Computed values

- Nb3P2 (#127), same cell size and shape as Nb3B2: r2SCAN average nearest-neighbour interatomic distance 2.385 Å, mean first-shell distance at the P site 2.321 Å
- SrCoNi4 (#187), same cell size and shape as SrPtNi4: r2SCAN average nearest-neighbour interatomic distance 2.572 Å, Co-site bond length averaged over the 6 nearest neighbours 2.493 Å
- NbCu3 (#139), same cell size and shape as NbPd3: r2SCAN average nearest-neighbour interatomic distance 2.760 Å, Cu-site bond length averaged over the 12 nearest neighbours 2.787 Å
- Ba2TiSnO6 (#123), applied [001]–[110] shear of +5.4%: HSE06 average nearest-neighbour interatomic distance 2.152 Å, shortest Sn nearest-neighbour distance 2.032 Å, maximum first-shell bond length around tin 2.078 Å
- Hf2Se3 (#12), same cell size and shape as Hf2S3: r2SCAN average nearest-neighbour interatomic distance 2.554 Å, Se-site bond length averaged over the 4 nearest neighbours 2.611 Å
- Mo3Nb7 (#12), same cell size and shape as Ta3Nb7: r2SCAN average nearest-neighbour interatomic distance 2.816 Å, Mo-site bond length averaged over the 8 nearest neighbours 2.849 Å
- MnCu2TeO6 (#146), under biaxial strain of +1.5% in the (0001) plane, other dimensions fixed: PBEsol (remark: doubtful) average nearest-neighbour interatomic distance 1.945 Å, maximum first-shell bond length around manganese 1.934 Å
- Sr2CaB2Se6 (#12), same cell size and shape as Ba2CaB2Se6: HSE06 average nearest-neighbour interatomic distance 2.276 Å, Sr-site bond length averaged over the 9 nearest neighbours 3.482 Å
- La3Cu2Cd4 (C2/m), on the lattice of La3Cu2Zn4: r2SCAN average nearest-neighbour interatomic distance 2.742 Å, Cd-site bond length averaged over the 3 nearest neighbours 2.668 Å
- SbNO (#24), uniaxial [001] strain of -4.5%, laterally clamped: HSE06 average nearest-neighbour interatomic distance 1.919 Å, shortest N nearest-neighbour distance 1.917 Å, maximum first-shell bond length around nitrogen 1.917 Å
- LuNiO3 (Pnma), +6.75% shear strain between [010] and [100]: r2SCAN average nearest-neighbour interatomic distance 1.974 Å, shortest Ni nearest-neighbour distance 1.899 Å, maximum first-shell bond length around nickel 2.019 Å
- C6Br6 (#14), same cell size and shape as C6Cl6: r2SCAN+D3(BJ) average nearest-neighbour interatomic distance 1.632 Å, mean first-shell distance at the Br site 1.871 Å
- PtCo3B2 (#42), same cell size and shape as NiCo3B2: r2SCAN average nearest-neighbour interatomic distance 2.088 Å, Pt-site bond length averaged over the 15 nearest neighbours 2.461 Å
- Ru3Ni (Pmm2), +1.5% biaxial strain in the (001) plane, other dimensions held: r2SCAN average nearest-neighbour interatomic distance 2.605 Å, shortest Ni nearest-neighbour distance 2.594 Å, maximum first-shell bond length around nickel 2.735 Å
- V2Nb2O7 (#12), same cell size and shape as V2Ti2O7: r2SCAN average nearest-neighbour interatomic distance 1.910 Å, Nb-site bond length averaged over the 5 nearest neighbours 1.958 Å
- CuCrO2 (P63/mmc), +1.5% biaxial strain in the (0001) plane, other dimensions held: PBEsol average nearest-neighbour interatomic distance 1.882 Å, shortest Cr nearest-neighbour distance 1.996 Å, maximum first-shell bond length around chromium 1.996 Å